Calculated properties

1. monoclinic hafnium dioxide in No. 14, Lu–Si complex (Lu<sub>Hf</sub>–Si<sub>Hf</sub>), net charge -1 e: r²SCAN (remark: such values missed their lab check) initial-state contribution to the O 1s XPS binding-energy shift from the pristine crystal, averaged over 2 atoms 1.3 Å from the defect centre 0.15 eV, initial-state chemical shift of the oxygen 1s binding energy for one atom 2.4 Å from the centre of the defect, referenced to the perfect lattice 0.36 eV, initial-state chemical shift of the oxygen 1s binding energy for one atom 2.5 Å from the centre of the defect, referenced to the perfect lattice -0.22 eV, initial-state chemical shift of the oxygen 1s binding energy for one atom 2.6 Å from the centre of the defect, referenced to the perfect lattice -0.58 eV, initial-state chemical shift of the oxygen 1s binding energy for one atom 2.9 Å from the centre of the defect, referenced to the perfect lattice -0.34 eV, initial-state chemical shift of the oxygen 1s binding energy for one atom 3.0 Å from the centre of the defect, referenced to the perfect lattice 0.14 eV
2. bare (0001)-oriented Co, band of the antisymmetric Co-O stretch of O bonded to three Co (2 modes per cell) at the reacting site after the step MoO2Cl2 → MoOCl2* + O*, computational cell 0.8 nm² in area: PBEsol (remark: such values missed their lab check in r2SCAN+rVV10; the product may have lower forms) harmonic freq. (intensity-weighted avg.) 448 cm⁻¹
3. m-zirconium oxide, Fe-on-Zr substitution (Fe<sub>Zr</sub>), μ<sub>tot</sub>(q = +1) = 5 μB, μ<sub>tot</sub>(q = 0) = 4 μB: HISS (remark: the spin is unsure; a lower electronic state was found; such values missed their lab check) emission bandwidth at 0 K for electron capture by a center of charge +1 0.57 eV
4. bare Ge(100), with buckled dimers (p(2×2)), C atom (bonded to 3 H and S) of intact adsorbed MeSH, coverage 0.78 per nm²: HSE06 ΔSCF on r2SCAN+rVV10 geometries (remark: its lab check passed, but had no case like this; less sure, as electrons probably drifted into a level that the hole pulls down) C 1s core ionization energy (relative to the vacuum level of the surface with no adsorbate, calibrated using one experimental peak) 290.56 eV
5. amorphous indium-zinc oxide (1:5 In:Zn), Zn atom (with a share of the trapped electrons; neighbours O at 1.92 and 1.98 Å; nearest metal Zn at 2.49 Å; 3.0 Å from the defect) at interstitial H (charge -1; as a hydroxyl; nearest metals Zn at 2.4 Å, Zn at 2.4 Å, Zn at 2.4 Å, Zn at 2.6 Å and Zn at 2.7 Å): LAK on r2SCAN geometries (remark: such values missed their lab check; a learned potential made the glass; metals trap two of the electrons, and in HSE06 such forms are almost never as stable as charge +1; includes a lasting rearrangement of the glass) ⁶⁷Zn C_Q 45.1 MHz, quadrupolar asymmetry parameter η<sub>Q</sub> 0.65
6. N diffusion away from the bulk at the Si-terminated NiSi<sub>2</sub>(111) surface, θ_N = 5.9 nm⁻² (3 atoms/cell), least-bound atom, IS: lowest minimum at depth 2.58–5.16 Å, FS: lowest subsurface minimum at depth ≤ 2.58 Å, rest of the adlayer still adsorbed: RPBE on rescaled rev-vdW-DF2 geometries (remark: not checked against measurements; the layer reconstructs the surface, and other reconstructions may be lower; a whole plane shifted sideways, so it may depend on the slab's size; not the effective barrier, as the route passes a lower minimum that would trap the atom) energy of the saddle point relative to the starting site, without zero-point energy 0.39 eV
7. am-SiO<sub>2</sub> with a surface OH concentration of 4.1 per nm², Cl atom (bonded to Mo; accepting 2 H bonds from O; one of 5 alike) of intact adsorbed MoCl5, adsorbed at an areal density of 0.69/nm²: HSE06 ΔSCF on r2SCAN+rVV10 geometries (remark: its lab check passed, but had no case like this; one small patch, and a learned potential made the glass; the surface is metastable, as it has a lower form) Cl 2p3/2 core ionization energy (relative to the vacuum level of the surface with no adsorbate, calibrated using one experimental peak) 204.94 eV
8. H-decorated Ge dangling-bond defect (two Ge-Ge back bonds, one Ge-O back bond) close to the Ge(001)-GeO<sub>2</sub> interface, d<sub>int</sub> = 0.8 Å (in Ge, from interface #1): HISS (remark: one site in one model; shallow levels aren't counted; a lower structure may be missing) equilibrium charge state for any Fermi level position in the Ge gap 0.00 e
9. scandium-doped ZrO<sub>2</sub> in the polar Pca2_1 phase, Sc on 12.5% of cation sites with compensating V_O on 3.12% of O sites, one Zr<sub>28</sub>Sc<sub>4</sub>O<sub>62</sub> quasi-random supercell as a single-domain (111) film, equibiaxial strain of 0%, Voigt axes set with 1 on the long axis and 3 on the polarization vector counted from the fluorite structure: r2SCAN+rVV10 (remark: the polar phase is strongly distorted) clamped-ion elastic constant C33 431 GPa
10. gaseous PtMe2(PMe3), name: dimethyl(trimethylphosphine)platinum: binary-encounter-Bethe (BEB) theory on Hartree-Fock orbitals with an ωB97M-V threshold (remark: not checked against measurements) total electron-impact ionization cross section at 50 eV 24.0 Å², total electron-impact ionization cross section at 70 eV 25.2 Å², total electron-impact ionization cross section at 100 eV 24.4 Å², total electron-impact ionization cross section at 200 eV 19.2 Å², total electron-impact ionization cross section at 500 eV 11.2 Å², total electron-impact ionization cross section at 1000 eV 6.78 Å²
11. β-Ga2O3 in C2/m, Al on Ga's site next to Be on Ga's site, charge 0, spin 1/2, on the Ga site with 4 O at a mean 1.84 Å and the Ga site with 6 O at a mean 2.00 Å, about C1 symmetry, nucleus: Ga with 6 O at 1.92 to 2.08 Å, 2.08 Å from the atom with the most spin, the higher in isotropic coupling's size of 2 such: HSE06 (remark: the isotropic part lacks core polarization) ⁶⁹Ga isotropic hyperfine coupling -52.6 MHz, b(⁶⁹Ga) (axial hf term, A∥ = a + 2b) -0.91 MHz
12. aluminium nitride (AlN), Mg–Zr complex (Mg<sub>Al</sub>–Zr<sub>Al</sub>), charge +1, spin 1/2, about Cs symmetry, nucleus: Mg with 4 N at 1.99 to 2.18 Å, part of the defect, 2.18 Å from the atom with the most spin: PBEsol on HSE06 geometries ²⁵Mg NQCC 13.7 MHz, integrated spin magnetization in the atom's Voronoi volume 0.021 electrons
13. the reaction (CH3)2NNH2* → CH3N(CH2)NH2* + H* on Mo(110) precovered with 10.7 O per nm², 1.12 nm² cell: harmonic transition-state theory on r2SCAN+rVV10//rev-vdW-DF2 (remark: the same calculation in rev-vdW-DF2 missed its lab check on clean surfaces' barriers; the layer has a lower arrangement that the search missed; the barrier may be too high, as the path starts above the reactants' lowest state; the layer rearranges into a higher form than its reference, and a lower one may exist; any barrier to entering the layer is left out; may be too fast, as any rise to the separated fragments isn't counted) log10(s<sub>r</sub>) at 300 °C, with s<sub>r</sub> the reactive sticking coefficient without blocking by the layer -1.0
14. RhH(CO)<sub>4</sub>* dissociation into RhH(CO)<sub>3</sub>* and CO* on Rh(111) with 6.0 preadsorbed NH per nm², slab area 1.01 × 10⁻¹⁴ cm² per cell: harmonic transition-state theory on RPBE//rev-vdW-DF2 (remark: no saddle, as the path falls straight to the products; may be too fast, as any rise to the separated fragments isn't counted) log10(s<sub>r</sub>) at 300 °C, with s<sub>r</sub> the reactive sticking coefficient without blocking by the layer 0.0
15. initially bare Si(100), with buckled dimers (p(2×2)), then modified (added H: 6.8 per nm²), recoil ejection of H from the surface, kick along the outward normal to the H atom, which has 1 H-Si bond to the surface and is outermost, 1.18 nm² cell at 0 K: PBEsol on r2SCAN geometries (remark: the same calculation in r2SCAN missed its lab check on differences between elements' cohesive energies) frozen-geometry removal energy E<sub>rem</sub> of neutral H 3.51 eV
16. amorphous-phase In<sub>2</sub>O<sub>3</sub>, In atom (with a share of the trapped electrons; neighbours O at 2.07, 2.07, 2.23 and 2.47 Å; nearest metal In at 2.84 Å; 1.63 Å from the defect) at an O vacancy with one H 2.1 Å away (charge -1; as H on metal; the missing O was bonded to 3 In; the metals nearest to the vacant site are In at 1.6 Å, In at 1.8 Å, In at 2.1 Å, In at 3.6 Å and In at 3.8 Å): HSE06 on r2SCAN geometries (remark: such values missed their lab check, which had only other elements; a learned potential made the glass; it may ionize in a larger cell; metals trap two of the electrons, and in HSE06 such forms are almost never as stable as charge +1) C_Q (e²qQ/h) of ¹¹⁵In 265 MHz, quadrupolar asymmetry parameter η<sub>Q</sub> 0.46